Simulation summary

Formula & Case & Method & Remark & Result \\
\hline
amorphous Ga-Zn mixed oxide with a molar Ga-to-Zn ratio of 5:1 & Ga atom (bonded to 4 O at 1.79 to 1.88 Å), undefected host, quenched structure no. 3 & r2SCAN with semicore states & such values missed their lab check; a learned potential made the glass & C_Q(⁷¹Ga) 16.4 MHz \\
a-InGaZnO₄ & Ga atom (bonded to 4 O; 3.77 Å from the defect) at an O vacancy (charge +2; the missing O was bonded to 1 In, 1 Ga and 2 Zn; nearest metals Zn at 1.9 Å, Ga at 2.0 Å, Zn at 2.4 Å, In at 2.5 Å and Ga at 3.2 Å) & r2SCAN & such values missed their lab check; a learned potential made the glass & C_Q(⁷¹Ga) -11.3 MHz; electric field gradient asymmetry parameter 0.35 \\
a-Ga₂O₃ & Ga atom (bonded to 5 O at 1.86 to 2.15 Å), undefected host, quenched structure no. 6 & r2SCAN with semicore states & such values missed their lab check; a learned potential made the glass & C_Q(⁷¹Ga) -22.3 MHz \\
amorphous In-Ga mixed oxide with a molar In-to-Ga ratio of 1:2 & Ga atom (bonded to 4 O at 1.81 to 1.86 Å), undefected host, quenched structure no. 8 & r2SCAN with semicore states & such values missed their lab check; a learned potential made the glass & C_Q(⁷¹Ga) 15.2 MHz \\
amorphous In-Ga mixed oxide with a molar In-to-Ga ratio of 2:1 & Ga atom (bonded to 4 O; 3.36 Å from the defect) at an O vacancy with one H 4.4 Å away (charge +1; as H on metal; the missing O was bonded to 1 In and 2 Ga; the metals nearest to the vacant site are Ga at 2.1 Å, Ga at 2.5 Å, In at 2.7 Å, In at 3.1 Å and Ga at 3.2 Å) & LAK on r2SCAN geometries & such values missed their lab check; a learned potential made the glass; the sign means little, as η is near 1 & C_Q(⁷¹Ga) 17.2 MHz \\
amorphous In-Ga mixed oxide with a molar In-to-Ga ratio of 1:5 & Ga atom (bonded to 4 O at 1.80 to 1.93 Å), undefected host, quenched structure no. 4 & r2SCAN with semicore states & such values missed their lab check; a learned potential made the glass & C_Q(⁷¹Ga) 36.7 MHz \\
amorphous In-Ga-Zn-O (In:Ga:Zn = 1:2:1) & Ga atom (bonded to 4 O; 3.21 Å from the defect) at interstitial H (charge -1; as H on metal; nearest metals Ga at 1.5 Å, Zn at 2.3 Å, Ga at 3.1 Å, Ga at 3.2 Å and Ga at 3.2 Å) & LAK on r2SCAN geometries & such values missed their lab check; a learned potential made the glass; usually not the lowest form at this charge & C_Q(⁷¹Ga) 23.7 MHz \\
amorphous Ga-Zn oxide (Ga:Zn = 1:1) & Ga atom (bonded to 4 O; to 5 O without the defect; 2.23 Å from the defect) at an O vacancy (charge +2; the missing O was bonded to 1 Ga and 3 Zn; nearest metals Ga at 2.2 Å, Zn at 2.7 Å, Zn at 2.8 Å, Zn at 2.8 Å and Zn at 3.1 Å) & LAK on r2SCAN geometries & such values missed their lab check; a learned potential made the glass; includes a lasting rearrangement of the glass & C_Q(⁷¹Ga) 19.3 MHz \\
amorphous In-Ga-Zn-O (In:Ga:Zn = 3:2:1) & Ga atom (bonded to 4 O; 2.57 Å from the defect) at interstitial H (charge -1; as H on metal; nearest metals Zn at 1.8 Å, In at 1.9 Å, Ga at 2.6 Å, Ga at 3.0 Å and In at 3.0 Å) & r2SCAN & such values missed their lab check; a learned potential made the glass; usually not the lowest form at this charge & C_Q(⁷¹Ga) -19.9 MHz; electric field gradient asymmetry parameter 0.49 \\
amorphous In-Ga-Zn oxide (In:Ga:Zn = 2:3:1) & Ga atom (bonded to 4 O at 1.83 to 1.86 Å) (the lower in coupling of 2 such), defect-free, quenched sample 5 & LAK on r2SCAN geometries & such values missed their lab check; a learned potential made the glass & C_Q(⁷¹Ga) -15.8 MHz \\
amorphous In-Ga-Zn-O (In:Ga:Zn = 2:1:3) & Ga atom (bonded to 4 O at 1.80 to 1.88 Å), undefected host, quenched structure no. 7 & r2SCAN with semicore states & such values missed their lab check; a learned potential made the glass & C_Q(⁷¹Ga) -14.6 MHz \\
amorphous Ga-Zn mixed oxide with a molar Ga-to-Zn ratio of 2:1 & Ga atom (with a share of the trapped electrons; neighbours O at 1.85, 1.94 and 1.99 Å; nearest metal Ga at 2.38 Å; 2.45 Å from the defect) at interstitial H (charge -1; as a hydroxyl; nearest metals Ga at 2.4 Å, Zn at 2.5 Å, Ga at 2.7 Å, Zn at 2.8 Å and Ga at 2.9 Å) & HSE06 on r2SCAN geometries & such values missed their lab check; a learned potential made the glass; metals trap two of the electrons; includes a lasting rearrangement of the glass; the sign means little, as η is near 1 & C_Q(⁷¹Ga) -30.4 MHz; electric field gradient asymmetry parameter 0.89 \\
amorphous In-Ga-Zn-O (In:Ga:Zn = 1:4:1) & Ga atom (bonded to 4 O; 3.98 Å from the defect) at an O vacancy holding one H (charge +1; as H on metal; the missing O was bonded to 1 In and 2 Ga; nearest metals Ga at 1.8 Å, Ga at 1.9 Å, In at 2.4 Å, Ga at 3.2 Å and Ga at 3.5 Å) & HSE06 on r2SCAN geometries & such values missed their lab check; a learned potential made the glass & C_Q(⁷¹Ga) -21.3 MHz \\
amorphous In-Ga mixed oxide with a molar In-to-Ga ratio of 1:1 & Ga atom (bonded to 5 O at 1.87 to 2.05 Å), undefected host, quenched structure no. 6 & r2SCAN with semicore states & such values missed their lab check; a learned potential made the glass & C_Q(⁷¹Ga) 19.4 MHz \\
amorphous In-Ga mixed oxide with a molar In-to-Ga ratio of 3:1 & Ga atom (bonded to 4 O; 2.58 Å from the defect) at interstitial H (charge -1; as a hydroxyl; nearest metals Ga at 2.3 Å, In at 2.4 Å, Ga at 2.6 Å, In at 2.6 Å and In at 3.4 Å) & r2SCAN & such values missed their lab check; a learned potential made the glass; it may ionize in a larger cell; metals trap two of the electrons, and in HSE06 such forms are almost never as stable as charge +1 & C_Q(⁷¹Ga) -15.6 MHz; electric field gradient asymmetry parameter 0.36 \\
amorphous In-Ga-Zn-O (In:Ga:Zn = 5:1:6) & Ga atom (bonded to 4 O; 3.86 Å from the defect) at interstitial H (charge +1; as a hydroxyl; nearest metals Zn at 2.4 Å, Ga at 2.5 Å, In at 2.7 Å, In at 2.7 Å and In at 3.0 Å) & LAK on r2SCAN geometries & such values missed their lab check; a learned potential made the glass; includes a lasting rearrangement of the glass & C_Q(⁷¹Ga) 19.9 MHz \\
amorphous Ga-Zn mixed oxide with a molar Ga-to-Zn ratio of 1:2 & Ga atom (bonded to 4 O; 3.92 Å from the defect) at an O vacancy holding one H (charge +1; as H on metal; the missing O was bonded to 1 Ga and 2 Zn; nearest metals Ga at 1.7 Å, Zn at 1.9 Å, Zn at 3.3 Å, Zn at 3.3 Å and Ga at 3.3 Å) & r2SCAN & such values missed their lab check; a learned potential made the glass & C_Q(⁷¹Ga) -10.8 MHz; electric field gradient asymmetry parameter 0.76 \\